- Zr₂AlC MAX phase(112̄0) surface (No. 194), 8.2 Å film: DFT-PBEsol work function 2.97 eV
- rhombohedral Zr₂CN(101̄0) surface (No. 166), 3.8 Å film: DFT-PBEsol work function 2.59 eV
- tetragonal WGeSi(110) surface (No. 107), 9.2 Å film: DFT-PBEsol work function 4.47 eV
- mercury sulfide, (110) slab, about 12 Å thick, with Te for the outermost S: WC work function 4.20 eV
- zinc-blende NbN (F-43m), (110) surface, 6.7 Å film: DFT (LDA) work function 4.42 eV; vs expt.: NbN (phase not stated): work function 3.92 eV
- AuAg3, (0001) film, about 9 Å thick, with Pt for the outermost Ag: WC work function 5.62 eV
- manganese iron palladium silicide MnFePdSi, (110) slab, about 8 Å thick, with Co for the outermost Fe: DFT-r2SCAN work function 4.53 eV
- ε-tantalum nitride(101̄0) surface (No. 189), 7.5 Å film: DFT-PBE work function 4.32 eV; vs expt.: TaN (phase not stated): work function 4.3 eV (film, approximate, gate metal)